First-principles data

melt-quenched amorphous InGaZnO₄ (quench rate 270 K/ps), O atom (of a hydroxyl; neighbours Ga at 1.95 Å (which has 4 O), In at 2.29 Å (6 O); H at 0.974 Å; 0.97 Å from the defect) at interstitial H (charge -1; as a hydroxyl; nearest metals Ga at 2.4 Å, In at 2.5 Å, Zn at 2.6 Å, In at 2.7 Å and Zn at 2.7 Å); LAK on r2SCAN geometries (remark: such values missed their lab check; a learned potential made the glass; it may ionize in a larger cell; metals trap two of the electrons, and in HSE06 such forms are almost never as stable as charge +1; includes a lasting rearrangement of the glass); ¹⁷O QCC (C_Q): -6.17 MHz; electric-field-gradient (EFG) asymmetry η: 0.53
NiCl₂ (101̄4), reaction Ni(PMe3)2* + 2 Cl* → Ni vacancy + NiCl2(PMe3)2(g) at a top Ni atom (originally bonded to 5 Cl), 1.44 nm² cell; r2SCAN+rVV10 (remark: not checked against measurements; another spin state is close in energy); ΔE_des of the etch product: 2.05 eV
rock-salt GaN co-doped with 4.17 at.% Zn and 4.17 at.% Hf (cation basis), stress-free, one quasi-random Ga44Zn2Hf2N48 cell; GGA-PBEsol (remark: the same calculation in HSE06 missed its lab check); computed E_gap (counting any defect levels): 0.43 eV
gas-phase ion-pair formation e⁻ + ZnF(acac) → Zn(acac)⁺ + F⁻ + e⁻, acac: acetylacetonato; B2GP-PLYP-D3(BJ)//ωB97X-D3(BJ) (remark: not checked against measurements); 0 K thermochemical threshold energy: 8.73 eV
amorphous multicomponent oxide with In, Ga and Zn cations in a mole ratio of 1:3:6, O vacancy holding one H (charge 0; as H on metal; the missing O was bonded to 1 Ga and 3 Zn; nearest metals Zn at 1.6 Å, Zn at 1.7 Å, Zn at 1.8 Å, Zn at 3.5 Å and Zn at 3.5 Å); r²SCAN (remark: not checked against measurements; a learned potential made the glass; this form is never the stable one in HSE06); In, Ga and H hyperfine-induced ESR width (SD of the full spectrum about its centre): 5.8 mT; second-moment width √M2 of the full In, Ga and H ESR hyperfine envelope omitting the nucleus with the largest share of M2: 2.6 mT; spin participation number divided by the number of atoms in the cell (N ≈ 150): 0.047
oxygen vacancy (V_O) in amorphous indium gallium zinc oxide with In:Ga:Zn = 2:3:1, 174-atom sample no. 3, Fermi level at the conduction band minimum, against ½O2; r²SCAN (remark: a learned potential made the glass; not checked against measurements); minimum formation energy among the sites for charge +2: 2.08 eV; minimum formation energy among the sites for charge 0: 2.68 eV
gas-phase ion-pair formation e⁻ + ZnCl(OPh) → Zn(OPh)⁺ + Cl⁻ + e⁻; r2SCAN-D4//ωB97X-D3(BJ) (remark: not checked against measurements; a ground state's spin is unsure); 0 K thermochemical threshold energy: 8.33 eV
sapphire (Al₂O₃), gallium-oxygen pair (Ga(Al)–Oᵢ), charge -2; r²SCAN; average partial charge from Bader analysis of 2 oxygen atoms 4.4 Å away from the defect center: -1.64 e; Bader partial charge q on one oxygen atom lying 5.7 Å from the defect center: -1.67 e; Bader partial charge q on one oxygen atom lying 5.9 Å from the defect center: -1.67 e
N_O at the 180° domain wall on (010) in polar orthorhombic HfO₂ (space group Pca2_1), with the tetragonal pattern kept and the polar layers in register, charge -1, defect at (0.25, 0.25, 0.25) of the non-polar parent's cell, 4-fold O site, one defect per 53 Å² of wall, wall moving with oxygen staying in its cation tetrahedron; PBEsol on r2SCAN+rVV10 geometries (remark: not checked against measurements; uncorrected for its images' field, which can attract the wall); ΔE‡ of the domain-wall step through the defect, easier direction: 0.208 eV; Ea for the wall step through the defect, harder direction: 0.427 eV; overall energy barrier for the domain wall to pass the defect, easier direction: 0.438 eV; Ea for domain-wall motion past the defect (overall, hard direction): 0.443 eV
Si(OSiH₃)₃–GeH₃ molecule in water, before any attack on the bond shown by the dash; ωB97M-V/SMD//B3LYP-D4; Wiberg bond index (WBI) for the Si-Ge bond to the departing group: 0.91; partial charge on the central Si from IAO population analysis: 1.56 e; IAO atomic charge on the departing Ge atom: 0.18 e; orbital energy of the HOMO: -10.067 eV; LUMO eigenvalue (state may have diffuse character): 0.827 eV
HfCd [P4/nmm]; PBEsol + Boltzmann transport with electron-phonon scattering (remark: the same calculation in r2SCAN missed its lab check on Hall coefficients for a constant mean free path; may not be converged; the phonons aren't converged); ordinary RH at 295 K (H ∥ a, low-field limit, negative if electron-like): 7.32 ×10⁻¹⁰ m³/C; ordinary Hall resistivity per unit field ρH/B at 295 K for weak B along c (negative for electron-like conduction): 1.88 ×10⁻¹⁰ m³/C; ordinary RH at 295 K (low-field limit, directional average, negative if electron-like): 5.51 ×10⁻¹⁰ m³/C; Hall mobility μH limited by electron-phonon scattering (T = 295 K, from orientationally averaged quantities): 22 cm2/V·s
the gas-phase silylation Ir(Me-amd)(CO)2 + SiH4 → Ir(SiH3)(CO)2 + HMe-amd, HMe-amd: N,N'-dimethylacetamidine, Me-amd: N,N'-dimethylacetamidinate; transition-state theory with Eckart tunneling on ωB97M-V//ωB97X-D3(BJ) (remark: not checked against measurements); log10 of the bimolecular rate constant in cm³/(molecule·s) at 100 °C (high-pressure limit): -23.3; log10 of the bimolecular rate constant in cm³/(molecule·s) at 200 °C (high-pressure limit): -20.9; log10 of the bimolecular rate constant in cm³/(molecule·s) at 300 °C (high-pressure limit): -19.6; log10 of the bimolecular rate constant in cm³/(molecule·s) at 400 °C (high-pressure limit): -18.6